{"formula": "Cu native-oxide surrogate, Cu₂O(100) with 5.6 bridging OH per square nanometer", "case": "reaction O-H* + MoCl5 → O-MoCl4* + HCl at a full inhibitor layer of aniline (bound by aniline + OH* → C6H6N* + H2O; 4.2 per nm²), less one molecule per cell,, at a gas pressure of 10 Pa, in a 1.43 nm² simulation cell", "xc": "transition-state theory on r²SCAN+rVV10", "remark": "not checked against measurements; an unconfirmed saddle; with estimated vibrations", "log10 of the fraction of impinging molecules that react at 400 °C": 0.0}
{"formula": "α-cristobalite SiO2(101) with 4.9 single silanols per nm²", "case": "reaction O-H* + VOCl3 → O-VOCl2* + HCl (first ligand exchange), 1.63 nm² cell", "xc": "ωB97M-V//r²SCAN+rVV10", "remark": "not checked against measurements", "adsorption energy before reaction (negative if bound) [eV]": -0.48, "reaction energy from separated reactants to separated products [eV]": -0.10, "reaction energy for the lowest-energy site found, between separated reactants and separated products [eV]": -0.25, "reaction energy from separated reactants to adsorbed products, before desorption [eV]": -0.52, "desorption energy E_des (gaseous product) [eV]": 0.42}
{"formula": "Ni dissolved interstitially in low-k organosilicate glass (SiCOH) with two CH3 groups for every three Si", "case": "charge state -1, EF at midgap, averaged over the lowest-energy site of each cell", "xc": "PBEsol on r²SCAN geometries", "remark": "not checked against measurements; the glass is a bond-switching model; an electronic state is unsure", "solution energy referenced to bulk Ni [eV]": 5.34, "solution energy relative to a free Ni atom [eV]": -0.12}
{"formula": "ferroelectric LiTaO3", "sg": "R3c", "case": "W on Li's site", "xc": "DD-RSH-CAM", "remark": "spin-orbit coupling matters here, and is left out; less sure for a partly filled d or f shell", "E(-/+) - E_VBM [eV]": 5.44, "E_CBM - E(-/+) [eV]": 1.18}
{"formula": "bare cobalt(0001)", "case": "reaction MoCl5 → MoCl4* + Cl* at a full inhibitor layer of acetic acid (bound by AcOH → C2H3O2* + ½ H2; 6.8 per nm²), 1.47 nm² periodic slab model", "xc": "optB88-vdW//r²SCAN+rVV10", "remark": "not checked against measurements; from a constrained structure, not a true saddle; the adsorbed precursor is ionized, so this holds only at about one per cell; the inhibitors move aside, over an unknown barrier", "ΔE‡ (from the adsorbed state) [eV]": 1.78}
{"formula": "amorphous In-Ga-Zn oxide (In:Ga:Zn = 1:4:1)", "case": "O atom (bonded to 1 In and 2 Ga; 3.02 Å from the defect) at an O vacancy holding two H (charge 0; as two H on metals; the missing O was bonded to 1 In and 2 Ga; nearest metals Ga at 2.1 Å, Ga at 2.4 Å, In at 2.5 Å, Ga at 2.9 Å and Ga at 3.3 Å)", "xc": "LAK on r²SCAN geometries", "remark": "such values missed their lab check; a learned potential made the glass", "C_Q(¹⁷O) [MHz]": 5.37}
{"formula": "ZrO₂:Gd (Pca2₁, 6.25% cation-site substitution, 1.56% of O sites vacant for charge balance)", "case": "(111) thin film under -1% epitaxial strain, equal biaxial, one Zr₃₀Gd₂O₆₃ SQS supercell, single-domain, Cartesian 1 along the longest lattice vector of the polar cell, 3 along +P with fluorite as the zero of polarization", "xc": "DFT-r2SCAN", "remark": "not checked against measurements; functionals disagree widely", "out-of-plane d33,f of a substrate-clamped film [pm/V]": -2.11}
{"formula": "rutile SnO2", "sg": "P42/mnm", "case": "F on O's site next to Zn on Sn's site, charge -1", "xc": "DFT-r2SCAN", "Bader atomic charge at a single O site (distance to defect centre: 2.1 Å) [e]": -1.27, "average Bader charge of 2 O atoms 2.3 Å from the defect center [e]": -1.26, "Bader atomic charge at a single O site (distance to defect centre: 2.5 Å) [e]": -1.28, "Bader atomic charge at a single Sn site (distance to defect centre: 2.5 Å) [e]": 2.59, "Bader atomic charge at a single Sn site (distance to defect centre: 3.0 Å) [e]": 2.60, "Bader atomic charge at a single O site (distance to defect centre: 3.1 Å) [e]": -1.29}